DFT results

Q: What does r2SCAN meta-GGA give for an unsupported (111) film with a thickness of 2.22 nm, made of cubic Ir (iridium) [Fm3̄m, cubic] (10 ML thick) (remark: not checked against measurements)?
A: The excess energy with respect to bulk at 0 K is 0.202 eV/atom and the excess energy per unit nominal surface area at 0 K is 2.51 J m⁻².